First-principles data

Ca4Bi6O13 (Amm2) | HSE06 | net magnetization 0.00 μ_B/atom